Computed values

formula, symmetry, theory, calculated minimum direct band gap [eV]
Li5AlO4, "P-4m2, No. 115", HSE06, 6.87